r²SCAN gives TaAs2 [C2/m] a cell volume per atom of 18.1 Å3/atom.

r²SCAN gives Nb7Ge3 [P21/m] a cell volume per atom of 17.2 Å3/atom.

r2SCAN+rVV10 gives Sn3Bi2 [R-3m] a cell volume per atom of 36.1 Å3/atom.

r²SCAN predicts that Heusler AlVCo₂ has a cell volume per atom of 11.7 Å3/atom.

r2SCAN+rVV10 gives Hf₂InSc₃S₁₀ [I4₁/amd, no. 141] a cell volume per atom of 22.8 Å3/atom.

r2SCAN+rVV10 gives Sb₅B₂₄O₂N₂₂Br₆F [P1, no. 1] a cell volume per atom of 14.2 Å3/atom.

r²SCAN predicts that TiZrAs₂ [P6₃mc, no. 186] has a cell volume per atom of 18.9 Å3/atom.

r2SCAN+rVV10 predicts that Sn₂ZrHfO₆ [Pc, no. 7] has a cell volume per atom of 15.0 Å3/atom.